Formula & Symmetry & System & Functional & Remark & Result \\
\hline
amorphous SiO₂ containing one OH for every six silicon atoms (simulated as Si₃₆O₇₅H₆) & - & one H2 molecule, deepest energy well in a single cell, centered 2.94 Å from the closest atom of the undisturbed matrix, with a closest contact of 2.71 Å between H and O & r²SCAN+rVV10 & not checked against measurements; the glass is a bond-switching model & insertion energy (from the gas phase, negative when bound) -0.12 eV; zero-point correction to the dissolution energy 0.05 eV \\
an isolated pair of neutral Zr and Re atoms & - & lowest electronic state found, relative to the separate atoms & scalar-relativistic LDA & not checked against measurements; lacks spin-orbit coupling, which matters here & potential energy of interaction with the atoms 1.1 Å apart 127.5 eV; potential energy of interaction with the atoms 1.2 Å apart 74.63 eV; potential energy of interaction with the atoms 1.3 Å apart 41.97 eV; potential energy of interaction with the atoms 1.4 Å apart 21.68 eV; potential energy of interaction with the atoms 1.5 Å apart 9.233 eV; potential energy of interaction with the atoms 1.6 Å apart 1.827 eV \\
clean Pt(111) surface & - & reaction EtOH → C2H5O* + H* (by C-H scission; EtOH = ethanol), surface cell area 1.07 nm² & optB88-vdW//r²SCAN+rVV10 & not checked against measurements; its electronic state is in doubt & reaction energy to the adsorbed products relative to the separated reactants (annealed surface) -0.92 eV \\
bare β-Si3N4(0001) & - & etch step CF3I(g) → CF2 (on 1 N) + F (on 1 Si) + I (on 1 Si) (CF3I breaking its C-I bond), 1.50 nm² cell & transition-state theory on HSE06-D3(BJ)//r²SCAN+rVV10 & not checked against measurements; the surface is metastable, as it has a lower form & log10 of the reaction rate per free site in s⁻¹ from the gas phase at 1 Torr and 600 °C -1.2; decadic logarithm of the barrier-crossing rate constant in s⁻¹ from the adsorbed state at 25 °C -16.1; decadic logarithm of the barrier-crossing rate constant in s⁻¹ from the adsorbed state at 250 °C -3.6; decadic logarithm of the barrier-crossing rate constant in s⁻¹ from the adsorbed state at 600 °C 3.1 \\
an isolated pair of neutral S and Sb atoms & - & lowest electronic state found, relative to the separate atoms & scalar-relativistic ωB97M-V & not checked against measurements & potential energy of interaction with the atoms 2 Å apart -2.870 eV; potential energy of interaction with the atoms 2.2 Å apart -3.498 eV \\
amorphous indium gallium zinc oxide with an atomic ratio of In:Ga:Zn = 3:1:2 & - & O atom (bonded to 3 In and 1 Ga at 2.11 to 2.32 Å), quenched sample no. 4, free of defects & DFT (r2SCAN) & such values missed their lab check; a learned potential made the glass & nuclear quadrupole coupling constant C_Q of ¹⁷O 2.13 MHz; η (EFG) 0.19 \\
Br⁻ + NCl₂⁺ ion-pair channel of gas-phase NCl₂Br under electron impact & - & - & PBE0-D3(BJ)//ωB97X-D3(BJ) & not checked against measurements & thermochemical threshold at 0 K 7.77 eV \\
combined attack of HF and H₃O⁺ on a B(OH)₂-NHSiH₃ cluster representing SiBN with B–N bond rupture in aqueous medium & - & 3 more waters included explicitly, 1 mol dm⁻³ etchant with its components already associated, proceeds associatively & ωB97M-V/C-PCM//B3LYP-D4 & this method missed its lab check; the change with temperature is unreliable & log10 of the reaction rate per bond in 1/s from the Eyring equation at 80 °C with the preassociated etchant complex at 1 M 6.2 \\
the Σ13 (001) twist grain boundary in fcc Al & - & - & DFT (r2SCAN) & not checked against measurements & separation energy 1.67 J/m² \\
the reaction MoH2* + H* → MoH* + H2* on Mo(321) & - & - & harmonic transition-state theory on rev-vdW-DF2 & this method missed its lab check on barriers; only an estimate, as no saddle converged & lg(k_f/s⁻¹) at 200 °C, site-normalised, unit coverages 2.1; lg(k_f/s⁻¹) at 300 °C, site-normalised, unit coverages 4.3; lg(k_f/s⁻¹) at 400 °C, site-normalised, unit coverages 5.8; log10 of the site-normalized backward rate constant in s⁻¹ at unit coverages, 300 °C 12.4 \\
the gas-phase reaction TiCl3(NHiPr) → TiHCl3 + HN=CMe2 & - & - & transition-state theory on PBE0-D3(BJ) & not checked against measurements; the saddle lies below the separated products & log10 k∞ (s⁻¹) at 200 °C -6.4; log10 k∞ (s⁻¹) at 300 °C -2.9; log10 k∞ (s⁻¹) at 400 °C -0.5 \\
first intermediate in the aqueous cleavage of the Si-O bond of Si(CH2Cl)(OH)2-OSiH3 (a cluster model of a low-k film or a silane's monolayer) by water & - & 3 further explicit waters, in pure water, associative path; at this point: adduct & ωB97M-V/SMD//B3LYP-D4 & - & Wiberg bond index of the Si–O bond to the leaving group 0.53; IAO partial charge of the central Si 1.77 e; charge of the departing O atom in the intrinsic atomic orbital basis -1.04 e \\
single Sn atom on freestanding monolayer h-BN with a divacancy & - & - & HSE06+rVV10 on r²SCAN+rVV10 geometries & not checked against measurements; leaving the opening costs more & penetration barrier through the sheet from the landing site 1.13 eV \\
amorphous gallium-zinc oxide (1:1 Ga:Zn) & - & O vacancy (charge +1; the missing O was bonded to 3 Ga; nearest metals Ga at 1.8 Å, Ga at 2.0 Å, Ga at 2.1 Å, Zn at 3.3 Å and Zn at 3.6 Å) & HSE06 on r²SCAN geometries & not checked against measurements; a learned potential made the glass; this form is never the stable one in HSE06 & standard deviation of the complete electron paramagnetic resonance line shape from hyperfine coupling to indium, gallium and hydrogen nuclei 84.8 mT; RMS field spread σ_B of the whole In, Ga and H EPR hyperfine pattern about its center of gravity (largest single-nucleus contribution excluded) 9.4 mT; normalized participation ratio of the spin density (~160-atom cell) 0.035 \\
dissociation step Mo(HF)(NH)F₂(ad) → Mo(NH)F₂(ad) + HF(ad) on β-Mo₂N(001) with mixed Mo/N termination & - & - & harmonic transition-state theory on optB88-vdW//rev-vdW-DF2 & the same calculation in rev-vdW-DF2 missed its lab check on barriers & log10(k_1/s⁻¹), forward step, T = 200 °C 9.6; log10(k_1/s⁻¹), forward step, T = 300 °C 10.3; log10(k_1/s⁻¹), forward step, T = 400 °C 10.8; log10 of the site-normalized backward rate constant in s⁻¹ at unit coverages, 300 °C 6.2 \\
H interstitial close to the Si(001)/Si₄O₅N₂ interface & - & depth of 4.3 Å in amorphous Si₄O₅N₂ from interface 1, 1 N neighbor(s) in charge state +1, 1 Si neighbor(s) in charge state -1 & hybrid DFT (HSE06) & one site in one model & integrated spin density in charge state +1 0.00 μB; minimum bond length at the H atom (H–N bond), charge state +1 1.028 Å; IAO partial charge on H (charge state +1) 0.36 e \\
Ge & Fd3̄m & As substituting for Ge at an intrinsic stacking fault (ISF) on (111), net charge 0, dopant plus its carrier, as at high doping levels & r²SCAN (VASP) & not checked against measurements & E_seg at the site nearest the fault plane, negative for binding -0.052 eV \\
single Ru adatom on Mn-substituted Cu(100) (Mn in 1/4 of the top layer) & - & - & transition-state theory on PBEsol & not checked against measurements; functionals disagree on its spin; the added element's arrangement is assumed & per-path rate constant for hopping in the lowest-barrier direction at 25 °C 2.5e-07 s⁻¹; per-path rate constant for hopping in the lowest-barrier direction at 100 °C 0.0018 s⁻¹; per-path rate constant for hopping in the lowest-barrier direction at 250 °C 43 s⁻¹; per-path rate constant for hopping in the lowest-barrier direction at 400 °C 12000 s⁻¹ \\
gas-phase ion-pair formation e⁻ + RhCp(thf) → RhCp⁻ + THF⁺ + e⁻ & - & thf: tetrahydrofuran & PBE0-D3(BJ)//ωB97X-D3(BJ) & not checked against measurements & thermochemical threshold at 0 K 9.15 eV \\
HF/HCl-induced Si–O scission in Si(OSiH₃)(OH)₂-OSiH₃ (a cluster mimicking SiO₂) in aqueous medium & - & 3 more waters included explicitly, 1 mol dm⁻³ etchant with its components already associated, proceeds associatively & LC-ωPBE-D3(BJ)/SMD//B3LYP-D4 & this method missed its lab check; the change with temperature is unreliable & log10 of the reaction rate per bond in 1/s from the Eyring equation at 80 °C with the preassociated etchant complex at 1 M 1.7 \\
polar Pca2₁ phase of Hf₀.₅Zr₀.₅O₂ with 3.12 cat.% Ba and compensating vacancies on 1.56% of O sites & - & 0 GPa, one Zr₁₆Hf₁₅BaO₆₃ quasirandom supercell, lowest of the unconstrained ferroelectric switching paths found, 32 formula units & DFT (r2SCAN) & not checked against measurements & ferroelectric switching barrier 55.9 meV per formula unit \\
amorphous MoO₃ with 4.1 × 10¹⁴ OH/cm² (model of Mo native oxide) & - & reaction O-[C6H11]* + MoCl5 → O-MoCl4* + [C6H11]Cl at a full inhibitor layer of 3-hexyne (bound by hexyne + H* → C6H11*; 2.7 per nm²), 1.46 nm² surface unit cell, gas-phase pressure of 10 Pa & transition-state theory on rev-vdW-DF2//r²SCAN+rVV10 & not checked against measurements; a structure isn't fully relaxed; from a constrained structure, not a true saddle; one patch of a glass that a learned potential made; with estimated vibrations & log10 of the first-order rate constant for reaction of the adsorbed species, in s⁻¹, at 400 °C -8.7 \\
diamond cubic Si & Fd-3m & Cl migration by the interstitial mechanism, path: the lowest for long-range travel, charge +1 & hybrid DFT (HSE06) & the same calculation in r2SCAN missed its lab check & lowest principal value of the elastic dipole difference, saddle point minus orientation-averaged ground state (positive = expansive) -3.4 eV; middle eigenvalue of ΔP = P_saddle − ⟨P_ground state⟩, with ⟨ ⟩ the average over orientations (positive for lattice expansion) -0.3 eV; largest principal value of the saddle-point elastic dipole tensor relative to the orientationally averaged ground-state dipole tensor (positive for lattice expansion) 8.7 eV \\
Si on the Al site at the coincidence interface between Al₃Sc(111) and N-terminated TaN(0001) in the WC structure & - & solute on the most compressed Al site, one per 0.87 nm², 1:4 cell match, 0° rotation, TaN strain -1.6% and -1.6% & DFT (r2SCAN) & not checked against measurements; an idealized interface, with no sites tried inside the TaN & solute segregation energy, referenced to a substitutional site in bulk Al₃Sc (negative values favour segregation) 1.27 eV \\
amorphous InGaZnO4 & - & O atom (bonded to 1 In, 1 Ga and 2 Zn; 3.80 Å from the defect) at interstitial H (charge +1; as a hydroxyl; nearest metals Zn at 2.3 Å, In at 2.5 Å, Zn at 2.6 Å, Ga at 2.6 Å and Zn at 2.8 Å) & LAK on r²SCAN geometries & such values missed their lab check; a learned potential made the glass & nuclear quadrupole coupling constant C_Q of ¹⁷O 1.36 MHz \\
intermediate in the aqueous cleavage of the Ge-H bond of Ge(SiH3)F2-H (a cluster model of SiGe) by water & - & 3 further explicit waters, in pure water, associative path; at this point: adduct & ωB97M-V/SMD//B3LYP-D4 & - & Wiberg bond index of the Ge–H bond to the leaving group 0.90; IAO partial charge of the central Ge 1.09 e; charge of the departing H atom in the intrinsic atomic orbital basis -0.12 e; Wiberg bond order (WBO) of the new germanium–oxygen bond 0.65 \\
gas-phase dissociation MoMeCl2⁻ → MoCl2⁻ + CH3 & - & - & ωB97M-V//ωB97X-D3(BJ) & not checked against measurements & ΔE_diss(0 K) 2.22 eV \\
orthorhombic Pca2_1 HfO₂ with La and Sc on 3.12% and 3.12% of the cation sites and compensating V_O on 1.56% of the O sites & - & 0 GPa, one Hf₃₀LaScO₆₃ quasirandom supercell, lowest of the unconstrained ferroelectric switching paths found, 32 formula units & DFT (r2SCAN) & not checked against measurements & ferroelectric switching barrier 54.5 meV per formula unit \\
free-standing pristine monolayer 1H-MoS2, at 2% biaxial tension & - & - & HSE06+rVV10 on r²SCAN+rVV10 geometries & - & E_HOMO vs. vacuum -6.33 eV; E_LUMO − E_vac -4.63 eV \\
Si atom adsorbed on the Si-terminated C49-ZrSi₂(021) surface & - & ideal truncation of the bulk crystal & DFT (r2SCAN) & this method missed its lab check on pure metals' adatoms; another, rearranged cut of this plane is lower; this ideal face wouldn't be stable in equilibrium & energy barrier to migration parallel to [100] 0.24 eV; migration barrier along [100] relative to the lowest metastable state on the path 0.12 eV \\
gaseous TeHBr & - & - & PBE0-D3(BJ) & - & central-atom-to-ligand Te-H distance 1.661 Å; central-atom-to-ligand Te-Br distance 2.485 Å; IAO charge on the central Te 0.24 e; q_Bader(Te), central atom 0.56 e \\
3C-SiC (space group F-43m) doped with 3.0×10²¹ cm⁻³ Sb occupying 6.25% of the Si sites & - & periodic charge-neutral doping, pristine r2SCAN lattice constants & DFT (r2SCAN) & the same calculation in HSE06 missed its lab check & [m_opt(SOC) − m_opt(no SOC)]/m_opt(no SOC) for the rigid-band pristine host with the same number of electrons 0.0 % \\